Simulation summary

Compound	Case	Method	Remark	Result
the aqueous cleavage of the Si-O bond of SiF3-OTi(OH)3 (a cluster model of a silicate of Ti) by water (helped by H3PO4)	3 further explicit waters, etchant at 1 mol/L, an alternative to the lowest path found, associative path	ωB97M-V/SMD//B3LYP-D4	this method missed its lab check; the metal has fewer neighbors than in many solids, so may react far more easily than its film; the metal may hold too few waters; forms with a further bridge, which can be much lower, were left out	Gibbs energy barrier at 25 °C (largest rise from the reactants or any minimum reached first) 55.2 kJ/mol
the aqueous cleavage of the Si-Br bond of SiH2(SiH3)-Br (a cluster model of silicon after a halogen's etch) by water (helped by HF)	3 further explicit waters, etchant at 1 mol/L, an alternative to the lowest path found, direct path with no adduct	ωB97M-V/SMD//B3LYP-D4	this method missed its lab check; rough, as a constrained structure stands in for a saddle	Gibbs energy barrier at 25 °C (largest rise from the reactants or any minimum reached first) 32.6 kJ/mol
aqueous-phase reaction of F⁻ with Si(SiH3)F2-SiH3 (Si cluster model) that breaks the Si-Si bond	6 extra explicit H2O, [etchant] = 1 M, associative alternative to the lowest pathway found	ωB97M-V/SMD//B3LYP-D4	this method missed its lab check	Gibbs energy barrier at 25 °C (largest rise from the reactants or any minimum reached first) 62.4 kJ/mol
oxidation of the Si–Si bond in the silicon cluster model SiHF2-SiH3 by HO2⁻ in aqueous solution	3 further explicit waters, etchant at 1 mol/L, a second alternative to the lowest path found, multistep oxidation	PBE0-D3(BJ)/SMD//B3LYP-D4	this method missed its lab check; rough, as a constrained structure stands in for a saddle	Gibbs energy barrier at 25 °C (largest rise from the reactants or any minimum reached first) 27.2 kJ/mol
Si-O bond breaking by F⁻(aq) in SiO2 modeled as a Si(OSiH3)F2-OSiH3 cluster	2 extra explicit H2O, [etchant] = 1 M, associative alternative to the lowest pathway found	r2SCAN-D4/SMD//B3LYP-D4	this method missed its lab check; rough, as a constrained structure stands in for a saddle	Gibbs energy barrier at 25 °C (largest rise from the reactants or any minimum reached first) 52.0 kJ/mol
Si–Si bond scission by OH⁻ in water for the silicon model cluster Si(SiH3)F2–SiH3	with 2 extra explicit water molecules and 1 M etchant, via an associative route	ωB97M-V/C-PCM//B3LYP-D4	this method missed its lab check	Gibbs energy barrier at 25 °C (largest rise from the reactants or any minimum reached first) 40.5 kJ/mol; log10 of the Eyring rate per bond in s⁻¹ (25 °C, 1 mol/L of etchant) 5.7
aqueous cleavage of the Si-P bond of SiH2(OH)-PH2 (a cluster model of phosphorus-doped silicon) by HF with H3O⁺	microsolvated by 3 additional waters, 1 M etchant with its components preassociated, direct no-adduct channel other than the lowest identified	ωB97M-V/C-PCM//B3LYP-D4	this method missed its lab check; rough, as a constrained structure stands in for a saddle	Gibbs energy barrier at 25 °C (largest rise from the reactants or any minimum reached first) 76.3 kJ/mol
the aqueous oxidation of the Si-Si bond of Si(OH)F-Si on an edge of a ten-atom cage cut from silicon and capped with H, as on a (100) face (a cluster model of silicon) by ClO⁻	3 further explicit waters, etchant at 1 mol/L, multistep oxidation	ωB97M-V/C-PCM//B3LYP-D4	this method missed its lab check; rough, as its top isn't a saddle; only the oxidant's O transfer was searched, and its Cl transfer may be much faster	Gibbs energy barrier at 25 °C (largest rise from the reactants or any minimum reached first) 22.8 kJ/mol; log10 of the Eyring rate per bond in s⁻¹ (25 °C, 1 mol/L of etchant) 8.8
wet-etch step in which aqueous OH⁻ breaks the Y-O bond of the Y2O3 cluster model Y(OH)F(H2O)-OY(OH)2(H2O)	with 3 extra water molecules treated explicitly, 1 mol L⁻¹ etchant, via hydrolysis	ωB97M-V/SMD//B3LYP-D4	this method missed its lab check; the metal has fewer neighbors than in many solids, so may react far more easily than its film; the metal may hold too few waters; ωB97M-V's barriers on metals are below measured ones; forms with a further bridge, which can be much lower, were left out	Gibbs energy barrier at 25 °C (largest rise from the reactants or any minimum reached first) 35.2 kJ/mol; log10 of the Eyring rate per bond in s⁻¹ (25 °C, 1 mol/L of etchant) 6.6
Ga(OH)F(H2O)–OGa(OH)2(H2O) + H3O⁺(aq) (Ga–O acid hydrolysis, Ga2O3 cluster model)	with 3 extra water molecules treated explicitly, 1 mol L⁻¹ etchant, via hydrolysis	ωB97M-V/SMD//B3LYP-D4	this method missed its lab check; the metal has fewer neighbors than in many solids, so may react far more easily than its film; the metal may hold too few waters; ωB97M-V's barriers on metals are below measured ones; forms with a further bridge, which can be much lower, were left out	Gibbs energy barrier at 25 °C (largest rise from the reactants or any minimum reached first) 54.6 kJ/mol; log10 of the Eyring rate per bond in s⁻¹ (25 °C, 1 mol/L of etchant) 3.2
Si–N bond cleavage in Si(OH)3-NHSiH3 (silicon nitride cluster model) via acid hydrolysis with aqueous H3O⁺	with 6 extra explicit water molecules and 1 M etchant, via an associative route	ωB97M-V/C-PCM//B3LYP-D4	this method missed its lab check; ωB97M-V's Si-N barriers are far below those from measured etch rates	Gibbs energy barrier at 25 °C (largest rise from the reactants or any minimum reached first) 33.6 kJ/mol; log10 of the Eyring rate per bond in s⁻¹ (25 °C, 1 mol/L of etchant) 6.9
HCl-assisted oxidation by H2O2 in water of the Ge-Si bond in a GeH2(SiH3)-SiH3 cluster representing SiGe	concerted oxidation pathway, 3 extra explicit waters, 1 mol L⁻¹ pre-associated etchant	LC-ωPBE-D3(BJ)/SMD//B3LYP-D4	this method missed its lab check; ωB97M-V's barriers for Ge and SiGe are far above those from measured etch rates	Gibbs energy barrier at 25 °C (largest rise from the reactants or any minimum reached first) 147.9 kJ/mol; log10 of the Eyring rate per bond in s⁻¹ (25 °C, 1 mol/L of preassociated etchant) -13.1
reaction of HF with In(OH)2(H2O)–PH2 (model compound for InP) that cleaves the In–P linkage in aqueous solution	1 further explicit water, etchant at 1 mol/L, an alternative to the lowest path found, a path on which the metal first binds the new group	LC-ωPBE-D3(BJ)/SMD//B3LYP-D4	this method missed its lab check; the metal has fewer neighbors than in many solids, so may react far more easily than its film; the metal may hold too few waters; ωB97M-V's barriers on metals are below measured ones	Gibbs energy barrier at 25 °C (largest rise from the reactants or any minimum reached first) 76.3 kJ/mol
aqueous cleavage of the Si-O bond of Si(OCH3)2(CH=CH2)-OCH3 by acid hydrolysis with H3O⁺	3 extra explicit H2O, [etchant] = 1 M, associative alternative to the lowest pathway found	ωB97M-V/C-PCM//B3LYP-D4	this method missed its lab check; probably too high, as the hydronium must stay beside the bond	Gibbs energy barrier at 25 °C (largest rise from the reactants or any minimum reached first) 74.7 kJ/mol
Si-O bond breaking by H2O in the water-solvated SiF3-OSiH3 cluster model of SiO2	pure water, 2 explicit water molecules added, via the associative pathway	PBE0-D3(BJ)/SMD//B3LYP-D4	this method missed its lab check	Gibbs energy barrier at 25 °C (largest rise from the reactants or any minimum reached first) 35.0 kJ/mol; log10 of the Eyring rate per bond in s⁻¹ (25 °C, in pure water) 6.7
OH⁻-induced rupture of the Ge-O linkage in the GeH(SiH3)2-OH cluster (a model of SiGe) in aqueous solution	with 3 extra explicit water molecules and 1 M etchant, via an associative route	r2SCAN-D4/SMD//B3LYP-D4	this method missed its lab check	Gibbs energy barrier at 25 °C (largest rise from the reactants or any minimum reached first) 32.4 kJ/mol; log10 of the Eyring rate per bond in s⁻¹ (25 °C, 1 mol/L of etchant) 7.1
oxidation of the Si-H bond of Si(OH)3-H by H2O2 in aqueous HF	3 additional explicit solvent waters, etchant standard state 1 mol/L, etchant pieces together from the start, non-lowest alternative, multistep oxidation	PBE0-D3(BJ)/SMD//B3LYP-D4	this method missed its lab check; a structure keeps a stray imaginary mode	Gibbs energy barrier at 25 °C (largest rise from the reactants or any minimum reached first) 98.1 kJ/mol
aqueous cleavage of the Si-O bond of Si(CH2CH2CF3)(OH)2-OSiH3 (a cluster model of a low-k film or a silane's monolayer) by HF with H3O⁺	extra explicit H2O: 3, etchant: 1 mol/L, preassociated, mechanism: associative, path: alternative to lowest found	LC-ωPBE-D3(BJ)/SMD//B3LYP-D4	this method missed its lab check	Gibbs energy barrier at 25 °C (largest rise from the reactants or any minimum reached first) 76.3 kJ/mol
the aqueous cleavage of the Zn-O bond of Zn(OH)(H2O)2-OZn(OH)(H2O)2 (a cluster model of an oxide of In, Ga, Zn or Sn, such as IGZO or ITO) by HF2⁻ with NH4⁺	3 further explicit waters, etchant at 1 mol/L, its parts already together, a path on which the metal first binds the new group	ωB97M-V/C-PCM//B3LYP-D4	this method missed its lab check; the metal has fewer neighbors than in many solids, so may react far more easily than its film; the metal may hold too few waters; ωB97M-V's barriers on metals are below measured ones; forms with a further bridge, which can be much lower, were left out	Gibbs energy barrier at 25 °C (largest rise from the reactants or any minimum reached first, even off the path) 62.5 kJ/mol; log10 of the Eyring rate per bond in s⁻¹ (25 °C, 1 mol/L of preassociated etchant) 1.8
breaking in water of the silicon–oxygen bond of Si(OSiH3)2F-OSiH3, a cluster mimicking SiO2, by NH2OH binding through its own oxygen	with 3 extra explicit water molecules and 1 M etchant, via an associative route	r2SCAN-D4/SMD//B3LYP-D4	this method missed its lab check	Gibbs energy barrier at 25 °C (largest rise from the reactants or any minimum reached first) 71.1 kJ/mol; log10 of the Eyring rate per bond in s⁻¹ (25 °C, 1 mol/L of etchant) 0.3
the aqueous cleavage of the Ga-N bond of Ga(OH)F(H2O)-NHGa(OH)2(H2O) (a cluster model of GaN) by HF with H3O⁺	3 further explicit waters, etchant at 1 mol/L, its parts already together, a path on which the metal first binds the new group	PBE0-D3(BJ)/SMD//B3LYP-D4	this method missed its lab check; the metal has fewer neighbors than in many solids, so may react far more easily than its film; the metal may hold too few waters; ωB97M-V's barriers on metals are below measured ones; forms with a further bridge, which can be much lower, were left out	Gibbs energy barrier at 25 °C (largest rise from the reactants or any minimum reached first) 82.5 kJ/mol; log10 of the Eyring rate per bond in s⁻¹ (25 °C, 1 mol/L of preassociated etchant) -1.7
SiH(OH)-Si + H2SO5 reaction (aqueous Si-Si oxidation, Si(100) modeled as an edge of the H-terminated Si10 cage)	1 mol dm⁻³ preassociated etchant, 3 further water molecules treated explicitly, oxidation in more than one elementary step	ωB97M-V/SMD//B3LYP-D4	this method missed its lab check	Gibbs energy barrier at 25 °C (largest rise from the reactants or any minimum reached first) 104.0 kJ/mol; log10 of the Eyring rate per bond in s⁻¹ (25 °C, 1 mol/L of preassociated etchant) -5.4
reaction of HCl with YCl2(H2O)–OY(OH)2(H2O) (model compound for Y2O3) that cleaves the Y–O linkage in aqueous solution	alternative to the lowest reaction path found, bond from metal to entering group formed first, 3 extra explicit waters, c(etchant) = 1 mol/L, etchant fragments already together	r2SCAN-D4/SMD//B3LYP-D4	this method missed its lab check; the metal has fewer neighbors than in many solids, so may react far more easily than its film; the metal may hold too few waters; ωB97M-V's barriers on metals are below measured ones; forms with a further bridge, which can be much lower, were left out	Gibbs energy barrier at 25 °C (largest rise from the reactants or any minimum reached first) 47.6 kJ/mol
reaction of HF with SiF3–N(CH3)2 (model compound for SiCN) that cleaves the Si–N linkage in aqueous solution	3 extra explicit H2O, [etchant] = 1 M, associative alternative to the lowest pathway found	ωB97M-V/C-PCM//B3LYP-D4	this method missed its lab check; rough, as a constrained structure stands in for a saddle; ωB97M-V's Si-N barriers are far below those from measured etch rates	Gibbs energy barrier at 25 °C (largest rise from the reactants or any minimum reached first) 58.7 kJ/mol
aqueous cleavage of the Si-O bond of Si(OH)F2-OH by HO2⁻ (keeping its O-O bond)	with 3 extra explicit water molecules and 1 M etchant, via an associative route	LC-ωPBE-D3(BJ)/SMD//B3LYP-D4	this method missed its lab check	Gibbs energy barrier at 25 °C (largest rise from the reactants or any minimum reached first, even off the path) 94.9 kJ/mol; log10 of the Eyring rate per bond in s⁻¹ (25 °C, 1 mol/L of etchant) -3.8
the aqueous cleavage of the Si-O bond of SiH(CH3)2-OSiH3 (a cluster model of a silylated oxide or low-k film) by HF2⁻	3 further explicit waters, etchant at 1 mol/L, associative path	PBE0-D3(BJ)/SMD//B3LYP-D4	this method missed its lab check	Gibbs energy barrier at 25 °C (largest rise from the reactants or any minimum reached first) 84.9 kJ/mol; log10 of the Eyring rate per bond in s⁻¹ (25 °C, 1 mol/L of etchant) -2.1
reaction of HCl with GeH(SiH3)2–OH (model compound for SiGe) that cleaves the Ge–O linkage in aqueous solution	associative mechanism, 3 additional explicit waters, preformed etchant complex at 1 mol/L	LC-ωPBE-D3(BJ)/SMD//B3LYP-D4	this method missed its lab check	Gibbs energy barrier at 25 °C (largest rise from the reactants or any minimum reached first) 15.5 kJ/mol; log10 of the Eyring rate per bond in s⁻¹ (25 °C, 1 mol/L of preassociated etchant) 10.1